Al5C3N [P63mc], +1% uniaxial strain along [11-20]; DFT-PBEsol; strain energy E_s 0.988 meV per atom; tension-positive uniaxial stress 2.781 GPa
3C-SiC, +4.5% biaxial strain in the (111) plane; DFT-r2SCAN; strain energy E_s 72.56 meV per atom; average in-plane normal stress (+ tensile, − compressive) 22.78 GPa
Sn2PtSe6 [P-31m], +0.75% biaxial strain in the (0001) plane; rev-vdW-DF2; strain energy E_s 1.046 meV per atom; average in-plane normal stress (+ tensile, − compressive) 0.853 GPa
SnSi2 [P3m1], +3.6% biaxial strain in the (0001) plane, other dimensions held; DFT-PBEsol; strain energy E_s 29.42 meV per atom; average in-plane normal stress (+ tensile, − compressive) 5.100 GPa
GeO2 [Ima2], +2% uniaxial strain along [100], other dimensions held; r2SCAN+SOC; strain energy E_s 2.721 meV per atom; tension-positive uniaxial stress 2.294 GPa
BaZnO2 [Cmcm], +2% biaxial strain in the (010) plane, other dimensions held; rigid-ion Morse (force field); strain energy E_s 6.933 meV per atom; average in-plane normal stress (+ tensile, − compressive) 3.428 GPa
tetragonal PdO, +3% uniaxial strain along [001], other dimensions held; DFT-PBEsol; strain energy E_s 11.06 meV per atom; tension-positive uniaxial stress 9.593 GPa
MnFeZn4 [P4/mmm], -0.8% uniaxial strain along [100]; PET-OMat-S (machine-learned potential); strain energy E_s 0.218 meV per atom; tension-positive uniaxial stress -0.707 GPa
Pb5S4Te [R-3m], -1% biaxial strain in the (11-20) plane; DFT-r2SCAN; strain energy E_s 1.794 meV per atom; average in-plane normal stress (+ tensile, − compressive) -1.037 GPa
orthorhombic LaInO3 [Pnma], -2.25% uniaxial strain along [100]; DFT-PBEsol; strain energy E_s 3.319 meV per atom; tension-positive uniaxial stress -3.334 GPa
BaYCuSe3 [Cmcm], -3% biaxial strain in the (001) plane, other dimensions held; DFT-r2SCAN; strain energy E_s 19.78 meV per atom; average in-plane normal stress (+ tensile, − compressive) -4.375 GPa
wurtzite ZnTe, +1.2% biaxial strain in the (10-10) plane; DFT-PBEsol; strain energy E_s 2.338 meV per atom; average in-plane normal stress (+ tensile, − compressive) 1.101 GPa